Simulation summary

Within r²SCAN, a (201) slab of Pd5In2Al intermetallic in No. 55 (slab: large) is found to have a ΔE_H* (r2SCAN) of -0.47 eV, a ΔE_S* (r2SCAN) of -1.17 eV and an E_ads(H) − E_ads(S) (r2SCAN) of 0.71 eV.
The (001) surface of HfPbBi in Fddd (slab: large) was studied in r²SCAN, where its ΔE_H* (r2SCAN) equals -0.71 eV, its ΔE_N* (r2SCAN) equals -1.58 eV and its E_ads(H) − E_ads(N) (r2SCAN) equals 0.87 eV.
Within r²SCAN, a (10-10) slab of ReB2-type ruthenium diboride (slab: large) is found to have a ΔE_H* (r2SCAN) of -0.79 eV, a ΔE_S* (r2SCAN) of -1.45 eV and an E_ads(H) − E_ads(S) (r2SCAN) of 0.66 eV.
Within r²SCAN, a (111) slab of platinum zinc gallium silicide Pt4ZnGa4Si3 in No. 111 (slab: large) is found to have a ΔE_H* (r2SCAN) of -0.52 eV, a CO adsorption energy using the regularized-restored SCAN (r²SCAN) functional of -0.70 eV and a ΔE(H*) − ΔE(CO*) computed with r2SCAN of 0.17 eV.
A (001) slab of Ta3Pt intermetallic in No. 129 (slab: large) was studied in r²SCAN, where its ΔE_H* (r2SCAN) equals -0.39 eV.
Within r²SCAN, a (001) slab of ScAg3Hg2 intermetallic in No. 12 (slab: large) is found to have a ΔE_H* (r2SCAN) of 0.27 eV, a CO adsorption energy using the regularized-restored SCAN (r²SCAN) functional of -0.98 eV and a ΔE(H*) − ΔE(CO*) computed with r2SCAN of 1.25 eV.
A (112) slab of gamma''-NbNi3 (slab: large) was studied in r²SCAN, where its ΔE_H* (r2SCAN) equals -0.80 eV, its ΔE_N* (r2SCAN) equals -0.80 eV and its E_ads(H) − E_ads(N) (r2SCAN) equals 0.00 eV.
A (0001) slab of iron silicide Fe5Si3 in No. 193 was studied in r²SCAN, where its ΔE_H* (r2SCAN) equals -0.53 eV, its ΔE_N* (r2SCAN) equals -0.25 eV and its E_ads(H) − E_ads(N) (r2SCAN) equals -0.28 eV.
A (010) slab of post-perovskite IrNaO3 (slab: large) was studied in r²SCAN, where its ΔE_H* (r2SCAN) equals -1.09 eV.
Within r²SCAN, a (110) slab of PtCu8 intermetallic in No. 139 (slab: large) is found to have a ΔE_H* (r2SCAN) of -0.34 eV, a ΔE_S* (r2SCAN) of -1.99 eV and an E_ads(H) − E_ads(S) (r2SCAN) of 1.65 eV.
A (0001) slab of Au11C16PtTa3Ti17 in No. 164 (slab: large) was studied in r²SCAN, where its ΔE_H* (r2SCAN) equals -0.55 eV, its OH adsorption energy using the regularized-restored SCAN (r²SCAN) functional equals 0.39 eV and its ΔE(H*) − ΔE(OH*) computed with r2SCAN equals -0.93 eV.
Within r²SCAN, a (101) slab of nickel iridium silicide NiIrSi4 in No. 123 (slab: large) is found to have a ΔE_H* (r2SCAN) of -0.13 eV.